DFT results

the gas-phase reaction GaMe2(OiPr) + H2O → GaMe2(OH) + iPrOH by transition-state theory on PBE0-D3(BJ) (remark: not checked against measurements; the saddle lies below the separated products; the reactants first form a complex; the barrier from the reactants' complex may be much higher) -> log10 of the pseudo-first-order rate constant in s⁻¹ at 100 Pa of co-reactant and 200 °C 6.2, log10 of the pseudo-first-order rate constant in s⁻¹ at 100 Pa of co-reactant and 300 °C 5.5, log10 of the pseudo-first-order rate constant in s⁻¹ at 100 Pa of co-reactant and 400 °C 5.0
wurtzite GaN doped with 41.7% Sc on the cation sites, Ga28Sc20N48 SQS (one configuration), (0001) film strained biaxially by 0%, homogeneous +P to -P or reverse switching through the layered hexagonal structure by PBEsol (remark: not checked against measurements) -> ΔEsw (switching barrier) 240.2 meV per formula unit, end-point energy difference of the switching path (final minus initial) at fixed dopant arrangement -1.3 meV per formula unit
gas-phase ion-pair formation e⁻ + InH(OEt) → In(OEt)⁺ + H⁻ + e⁻ by ωB97M-V//ωB97X-D3(BJ) (remark: not checked against measurements) -> thermodynamic threshold energy at 0 K 8.32 eV
aqueous-phase [Ge(C2H3O2)(C2H4O2)(OH)3], trigonal bipyramidal, singlet, ligand bound by 2 carboxyl O, protonated at carboxyl O; ligand, in any protonation state: acetate by B3LYP-D4/C-PCM with no outer waters -> length of the O–H bond to the most positive H atom 0.971 Å, zero-point energy (ZPE) 407.2 kJ/mol, number of atoms coordinated to Ge 5
solid Fe(tBu-amd)2, molecular crystal, space group Aea2, 2 formula units per primitive cell by rev-vdW-DF2 (remark: this method missed its lab check on differences between like compounds; this functional's sublimation energies depend on the pseudopotentials) -> ΔE_sub (static, no vibrations) 130.7 kJ/mol, molar enthalpy of sublimation at T = 298 K 125.0 kJ/mol, cohesive energy of the crystal relative to unrelaxed molecules 138.3 kJ/mol, ΔE_relax (isolated molecule, crystal geometry → optimized geometry) -7.6 kJ/mol
interstitial O in amorphous In-Ga-Zn oxide (In:Ga:Zn = 1:4:1), at a site where it rests at charge 0 as a peroxide ion, with O bonded to Ga at 1.84 Å, Zn at 2.04 Å, and O bonded to In at 2.22 Å, Ga at 2.28 Å by HISS (remark: a learned potential made the glass; not checked against measurements, and a related check on crystals missed; one site in one model; includes a lasting rearrangement of the glass) -> (0/2−) defect level below the bottom of the conduction band 1.98 eV, (0/2−) defect level above the top of the valence band 1.72 eV
first transition state (TS1) for breaking the Si-N bond of the Si3N4 model cluster Si(NHSiH3)2(NH2)-NHSiH3 with HF in water, 3 further explicit waters, etchant at 1 mol/L, associative path; at this point: Si-F forms by ωB97M-V/SMD//B3LYP-D4 -> Wiberg bond order between the central Si and the leaving N 0.82, IAO atomic charge at the Si centre 1.75 e, IAO partial charge of the leaving nitrogen atom -1.16 e, Wiberg bond order (WBO) of the forming silicon–fluorine bond 0.16
Si (silicon) (space group Fd-3m), ordered alloy with tin at a site fraction x = 1/32 on the silicon sublattice, cell formula Si31Sn, SG I-43m, charge 0, tensile axis [111], other σij = 0 by r²SCAN -> true tensile stress σ at ε = 1% 1.86 GPa, true tensile stress σ at ε = 2.5% 4.55 GPa, true tensile stress σ at ε = 5% 8.75 GPa, true tensile stress σ at ε = 7.5% 12.5 GPa, true tensile stress σ at ε = 10% 15.7 GPa, true tensile stress σ at ε = 12.5% 18.2 GPa
P21/c Hf0.5Zr0.5O2 co-doped with 6.25% Al and 6.25% Y on the cation sublattice, charge-compensated by vacancies on 3.12% of O sites, stress-free, Hf14Zr14Al2Y2O62 SQS supercell, one configuration by r2SCAN+rVV10 -> monoclinic angle 99.3 °, volume per cation site 34.71 Å³
gaseous RhBr4, name: rhodium tetrabromide by ωB97M-V//ωB97X-D3(BJ) -> 2S+1 (ground state) 2
Au adatom at the Se surface of suspended single-layer Janus 2H-MoSSe by dielectric-dependent range-separated hybrid r2SCAN -> q at EF = E_VBM + Eg/2 0.00 e, upper limit of the stable charge-state range 1 e, lower end of the range of stable charges -1 e
gaseous Y(vinyl)Cl2, name: dichloro(vinyl)yttrium by binary-encounter-Bethe (BEB) theory on Hartree-Fock orbitals with an ωB97M-V threshold (remark: not checked against measurements; Hartree-Fock's electronic state may differ from DFT's) -> electron-impact total ionization cross section (TICS) at 10 eV 0.00142 Å², electron-impact total ionization cross section (TICS) at 12 eV 0.370 Å², electron-impact total ionization cross section (TICS) at 15 eV 2.56 Å², electron-impact total ionization cross section (TICS) at 20 eV 6.18 Å², electron-impact total ionization cross section (TICS) at 30 eV 10.8 Å², electron-impact total ionization cross section (TICS) at 50 eV 14.4 Å²